Calculated properties

Task: estimate the r2SCAN+rVV10 result for zinc blende GaN with Li on 2.08% of the cation sites and Ti on 4.17% of the cation sites (stress-free, one quasi-random Ga45Ti2LiN48 cell) (remark: not checked against measurements).
Answer: energy relative to the wurtzite-type (B4) structure 22.0 meV per formula unit

Q: What does r2SCAN give for Li+Hf co-substituted rocksalt GaN (cation-site fractions: 4.17% Li, 8.33% Hf) (fully relaxed, single Ga42Hf4Li2N48 SQS) (remark: the same calculation in r2SCAN+rVV10 missed its lab check)?
A: The energy relative to the wurtzite-type (B4) structure is 722.5 meV per formula unit.

Q: What does r2SCAN give for zinc blende Al0.67Sc0.33N with Zn on 8.33% of the cation sites and O on 8.33% of the anion sites (stress-free, one quasi-random Al28Sc16Zn4N44O4 cell) (remark: not checked against measurements)?
A: The energy relative to the wurtzite-type (B4) structure is 103.6 meV per formula unit.

Q: What does r2SCAN give for layered hexagonal Zn0.67Mg0.33O with Al donors on 12.5% of the cation sublattice and compensating metal-site vacancies on 6.25% of it, flat layers imposed (fully relaxed, single Zn23Mg16Al6O48 SQS) (remark: not checked against measurements)?
A: The energy relative to the wurtzite-type (B4) structure is 10.0 meV per formula unit.

Q: What does r2SCAN+rVV10 give for rocksalt Al0.67Sc0.33N co-doped with 2.08% Zn on the cation sublattice and 2.08% O on the anion sublattice (fully relaxed, single Al31Sc16ZnN47O SQS) (remark: this method missed its lab check)?
A: The energy relative to the wurtzite-type (B4) structure is 107.2 meV per formula unit.

Task: estimate the LDA result for cubic zinc-blende AlN with 12.5% of the cations substituted by Mg and 4.17% by W (fully relaxed, single Al40Mg6W2N48 SQS) (remark: not checked against measurements).
Answer: energy relative to the wurtzite-type (B4) structure 49.9 meV per formula unit

Q: What does LDA give for ZnO in the NaCl (B1) structure with 4.17% titanium on the metal sites and compensating metal vacancies on 4.17% of them (fully relaxed, single Zn44Ti2O48 SQS) (remark: the same calculation in r2SCAN+rVV10 missed its lab check)?
A: The energy relative to the wurtzite-type (B4) structure is 146.3 meV per formula unit.

Q: What does r2SCAN+rVV10 give for rock salt ZnO with Mn on 33.3% of the cation sites (stress-free, one quasi-random Zn32Mn16O48 cell) (remark: this method missed its lab check; an electronic state is unsure; a structure has almost no gap, so the k-mesh may be too coarse)?
A: The energy relative to the wurtzite-type (B4) structure is 80.7 meV per formula unit.

Q: What does r2SCAN+rVV10 give for zinc and titanium co-doped Al0.67Sc0.33N, hexagonal BN-like polymorph with planarity enforced, 2.08% and 2.08% of cation sites respectively (fully relaxed, single Al30Sc16TiZnN48 SQS) (remark: not checked against measurements)?
A: The energy relative to the wurtzite-type (B4) structure is 63.7 meV per formula unit.

Q: What does LDA give for rock salt AlN with Ga on 4.17% of the cation sites and La on 4.17% of the cation sites (stress-free, one quasi-random Al44Ga2La2N48 cell) (remark: the same calculation in r2SCAN+rVV10 missed its lab check)?
A: The energy relative to the wurtzite-type (B4) structure is 329.8 meV per formula unit.

Task: estimate the r2SCAN+rVV10 result for B3-type ZnO:Ge with cation-site occupancies of 2.08% Ge and 2.08% compensating vacancies (fully relaxed, single Zn46GeO48 SQS) (remark: not checked against measurements).
Answer: energy relative to the wurtzite-type (B4) structure 19.7 meV per formula unit

Task: estimate the r2SCAN+rVV10 result for co-substituted layered hexagonal Al0.67Sc0.33N (no buckling allowed) with Si at a cation fraction of 8.33% and C at an anion fraction of 8.33% (fully relaxed, single Al28Sc16Si4C4N44 SQS) (remark: not checked against measurements).
Answer: energy relative to the wurtzite-type (B4) structure 141.1 meV per formula unit

Q: What does r2SCAN+rVV10 give for magnesium and hafnium co-doped Al0.75Sc0.25N, hexagonal BN-like polymorph with planarity enforced, 4.17% and 4.17% of cation sites respectively (fully relaxed, single Al32Sc12Hf2Mg2N48 SQS) (remark: not checked against measurements)?
A: The energy relative to the wurtzite-type (B4) structure is 80.4 meV per formula unit.

Task: estimate the r2SCAN+rVV10 result for zinc blende AlN with Be on 16.7% of the cation sites and Si on 16.7% of the cation sites (stress-free, one quasi-random Al32Be8Si8N48 cell) (remark: not checked against measurements).
Answer: energy relative to the wurtzite-type (B4) structure 10.0 meV per formula unit

Q: What does r2SCAN+rVV10 give for zinc blende ZnO with Li on 8.33% of the cation sites and Y on 8.33% of the cation sites (stress-free, one quasi-random Zn40Li4Y4O48 cell) (remark: not checked against measurements)?
A: The energy relative to the wurtzite-type (B4) structure is 17.9 meV per formula unit.

Task: estimate the LDA result for Mg-substituted ZnS in the layered hexagonal phase, kept flat, with Mg at 4.17% cation-site occupancy (fully relaxed, single Zn46Mg2S48 SQS) (remark: not checked against measurements).
Answer: energy relative to the wurtzite-type (B4) structure 346.6 meV per formula unit

Q: What does r2SCAN give for strontium and tin co-doped GaN, hexagonal BN-like polymorph with planarity enforced, 4.17% and 4.17% of cation sites respectively (fully relaxed, single Ga44Sr2Sn2N48 SQS) (remark: not checked against measurements)?
A: The energy relative to the wurtzite-type (B4) structure is 461.0 meV per formula unit.

Q: What does LDA give for B3-type ZnO:Ce with cation-site occupancies of 4.17% Ce and 4.17% compensating vacancies (fully relaxed, single Zn44Ce2O48 SQS) (remark: not checked against measurements)?
A: The energy relative to the wurtzite-type (B4) structure is 15.8 meV per formula unit.

Task: estimate the r2SCAN+rVV10 result for anion-site Se-doped (8.33%) layered hexagonal Zn0.67Mg0.33O, constrained flat (fully relaxed, single Zn32Mg16O44Se4 SQS) (remark: not checked against measurements).
Answer: energy relative to the wurtzite-type (B4) structure 107.3 meV per formula unit

Task: estimate the LDA result for cubic zinc-blende GaN with 16.7% of the cations substituted by Mg and 16.7% by Sn (fully relaxed, single Ga32Mg8Sn8N48 SQS) (remark: not checked against measurements).
Answer: energy relative to the wurtzite-type (B4) structure 0.6 meV per formula unit

Q: What does r2SCAN+rVV10 give for cadmium-doped ZnS, rocksalt phase, doping level 41.7% of cation sites (fully relaxed, single Zn28Cd20S48 SQS) (remark: this method missed its lab check)?
A: The energy relative to the wurtzite-type (B4) structure is 343.1 meV per formula unit.